Simulation summary

* NbMo3Co3 (P-6m2, #187): LDA (remark: doubtful: it includes the strain energy of another functional's geometry) energy of mixing from Mo4Co3 and Nb4Co3 in the P6/mmm structure -28.08 meV/atom